First-principles data

At the PBEsol level, Cd4Sn4SeSTe6 (P-1) shows a V/N of 27.4 Å³/atom.
According to PBEsol, ZrCuLa3S7 (P63) (-1.2% isotropic strain within the (10-10) plane) has a direction-averaged hole mass mh (harmonic mean) of 1.133 m₀, a strain energy of 1.606 meV per atom and an average in-plane stress (tensile positive) of -0.953 GPa.
According to PET-OMAD-S (machine-learned potential), NbTaZr2Ge2 (Immm) (+2.4% isotropic strain within the (001) plane) has a strain energy of 16.34 meV per atom and an average in-plane stress (tensile positive) of 5.776 GPa.
According to r²SCAN, PbSnCa2AsP (P4mm) has an average DOS within approximately ±0.2 eV of the Fermi level of 0.225 states/eV per atom.
At the LDA level, C8H28F10N4O2Ti2 (P21/c) (remark: not the ground state) shows a maximum site-projected spin moment of 0.000 μB.
According to LDA, TiHf3C2S2 (P-3m1) (P-3m1 atomic arrangement with 20% mixed pairs) has an average DOS within approximately ±0.4 eV of the Fermi level of 0.237 states/eV per atom.
At the r2SCAN+rVV10 level, ZrMo2SnS8 (P2/m) (at 4 GPa) shows a V/N of 18.8 Å³/atom.
According to PET-OMat-S (machine-learned potential), Y2Nb3FeGe4 (C222) has a min. optical phonon freq. at Γ (imag. as negative) of 90.50 cm^-1.
At the r²SCAN level, Sn2PbSr3O9 (P-3m1) shows a V/N of 14.0 Å³/atom.
According to HSE06+D3(BJ), ReTa2S4Se2 (P3m1) has a total magnetic moment per atom of 0.26 μB per atom.
At the HSE06 level, hexagonal WC (P-6m2) shows an average DOS within approximately ±0.2 eV of the Fermi level of 0.088 states/eV per atom.
At the r2SCAN+D3(BJ) level, SnCuO2 (C2/m) (-1.5% isotropic strain within the (010) plane) shows a unit-cell parameter a of 10.55 Å, a b-axis length of 5.238 Å, a unit-cell edge length c of 5.422 Å, a density of 5.538 g/cm^3, a ⟨dNN⟩ of 1.998 Å and a minimum first-shell coordination distance d_min of O of 1.929 Å.
At the PET-MAD-S 1.6+D3(BJ) (machine-learned potential) level, C18H10Cl2N2O4 (P21/c) (under an applied pressure of 2 GPa) shows a min. optical phonon freq. at Γ (imag. as negative) of 50.36 cm^-1.
At the r²SCAN level, Ga6N2P3Sb (Pm) shows a reflectance R at λ = 589 nm of 28.97 %, a real part of the complex refractive index at 589 nm of 3.227, an absorption index k at 589 nm of 0.552, a real part of the complex refractive index at 193 nm of 1.869 and an absorption index k at 193 nm of 2.514.
According to rVV10+U, C6H23N3NiO7Se (P-1) has a maximum site-projected spin moment of 1.752 μB.
At the rVV10 level, C11H20As2O3 (P1) (remark: doubtful: the result may have an error that comes from the set-up or the analysis) shows an average distance from the As site to its first coordination shell of 1.926 Å.
According to LDA+U, ferberite (WFeO4) has a total magnetic moment per atom of 0.67 μB per atom.
According to BEEF-vdW, TlBiSeTe (P-6m2) has an E_form of -0.39 eV/atom.
According to r2SCAN+D4, Xe (Im-3m) (under an applied pressure of 0.5 GPa) has a median photon energy hν for optical transitions of 10.68 eV.
According to HSE06+D3, COS (R3m) (under an applied pressure of 3 GPa) has a calculated band-gap energy of 5.63 eV.
According to mBEEF, MnC18N5H16O4 (P-1) (uniaxially strained by +3% along [001]) has a calculated band-gap energy of 1.42 eV.
According to r²SCAN, Mn2MgC (R3m) has a longitudinal sound speed in the polycrystalline material of 6.660 km s⁻¹, a S-wave velocity of the polycrystalline material of 4.066 km s⁻¹ and a θD from the mean sound velocity of 575.2 K.
According to AM05, IrTaO4 (P2/c) has a calculated smallest valence-to-conduction band gap at the same k-point of 0.683 eV.
According to PBEsol, SbGaO2Se (P4mm) has an E_form of -1.19 eV/atom.
According to rVV10, MnGeTe4 (C2/m) has a min. optical phonon freq. at Γ (imag. as negative) of 52.17 cm^-1.
According to TPSS, MgTe (Fm-3m) has an onset energy of strong light absorption (abs. coeff. 10/μm) of 2.631 eV, a reflectance R at λ = 589 nm of 30.19 %, a real part of the complex refractive index at 589 nm of 3.439, an absorption index k at 589 nm of 0.000, a real part of the complex refractive index at 193 nm of 1.349 and an absorption index k at 193 nm of 2.696.
At the MACE-MPA-0 (machine-learned potential) level, ScMn3Pt12 (P4/mmm) shows an elastic stiffness coefficient c44 of 110.4 GPa, a Poisson's ratio (Voigt–Reuss–Hill average) of 0.327, a longitudinal sound speed in the polycrystalline material of 4.453 km s⁻¹, a S-wave velocity of the polycrystalline material of 2.260 km s⁻¹ and a θD from the mean sound velocity of 302.8 K.
According to HSE06, Sc2O3 (C2/m) has a calculated smallest valence-to-conduction band gap at the same k-point of 5.676 eV. When Sc2O3 (Ia-3) is measured, the band gap is 5.7 eV.
According to r²SCAN, In2ZnNi9 (P4/mmm) has an average DOS within approximately ±0.4 eV of the Fermi level of 0.786 states/eV per atom, a DOS spin polarization near EF of -54.69 % and a maximum site-projected spin moment of 0.536 μB.
According to r²SCAN, ZnPd6Cr (P4/mmm) (parallel spin alignment) has a maximum site-projected spin moment of 3.131 μB.
At the PBEsol level, PdCoTi6 (Pm-3) shows an E_form of -0.26 eV/atom.
According to TASK, C2HgN2Te2 (C2/m) has a calculated band-gap energy of 2.01 eV.